Ga3Ni2Pt [Cmmm]
functional: PBEsol
formation energy: -0.49 eV per atom

CoNb2OsSn2 [I-42d], (100) slab
functional: r2SCAN
surface energy: 1.95 J/m²

Cl7TlY2 [P21/c]
functional: HSE06
calculated band gap: 5.48 eV

AlZn15 [P-6m2]
functional: r²SCAN+rVV10
volume: 14.4 Å³ per atom

BeTe4Zn3 [P-43m]
functional: r²SCAN+rVV10
shear modulus: 28 GPa
Young's modulus: 72 GPa

O4RuSr [I41/a]
functional: r2SCAN
shear modulus: 27 GPa
Young's modulus: 73 GPa

Ti6Sn2C [Fm-3m]
functional: r2SCAN
magnetic moment: 0.00 μB per atom

GdCu8Mg3AlSi3Te4Se12 [Pm]
functional: r2SCAN
volume: 23.6 Å³ per atom